DFT results

Q: What does transition-state theory on RPBE with r²SCAN+rVV10's prefactor give for one Ag adatom at the triangular-microfaceted B step of the Mg(0001) surface (remark: the same calculation in r2SCAN+rVV10 missed its lab check on barriers; the adatom is metastable, as it's lower once it enters or rearranges the surface; the prefactor is assumed, and may be tenfold off; only a scale, as the barrier is under 3 kT)?
A: The rate per path of descending the step by exchange (25 °C) is 1.7e+11 s⁻¹, the rate per path of descending the step by exchange (100 °C) is 2.6e+11 s⁻¹, the rate per path of descending the step by exchange (250 °C) is 4.2e+11 s⁻¹ and the rate per path of descending the step by exchange (400 °C) is 5.4e+11 s⁻¹.

Task: estimate the transition-state theory on PBEsol with r²SCAN+rVV10's prefactor result for one Fe adatom at the triangular-microfaceted B step of the Ir(111) surface (remark: the same calculation in r2SCAN+rVV10 missed its lab check on barriers; the prefactor is assumed, and may be tenfold off).
Answer: rate per path of descending the step by exchange (25 °C) 0.17 s⁻¹, rate per path of descending the step by exchange (100 °C) 77 s⁻¹, rate per path of descending the step by exchange (250 °C) 83000 s⁻¹ and rate per path of descending the step by exchange (400 °C) 4e+06 s⁻¹

Task: estimate the transition-state theory on PBEsol result for one Mn adatom at the triangular-microfaceted B step of the Rh(111) surface (remark: the same calculation in r2SCAN+rVV10 missed its lab check on barriers; the prefactor is assumed, and may be tenfold off).
Answer: rate per path of descending the step by exchange (25 °C) 2600 s⁻¹, rate per path of descending the step by exchange (100 °C) 160000 s⁻¹, rate per path of descending the step by exchange (250 °C) 1.8e+07 s⁻¹ and rate per path of descending the step by exchange (400 °C) 2.4e+08 s⁻¹

Task: estimate the transition-state theory on r²SCAN+rVV10 with RPBE's prefactor result for a single adatom of Zn at a step of type A (square microfacet) on Ni(111) (remark: this method missed its lab check on barriers; the prefactor is assumed, and may be tenfold off).
Answer: rate per path of descending the step by exchange (25 °C) 99 s⁻¹, rate per path of descending the step by exchange (100 °C) 11000 s⁻¹, rate per path of descending the step by exchange (250 °C) 2.3e+06 s⁻¹ and rate per path of descending the step by exchange (400 °C) 4.5e+07 s⁻¹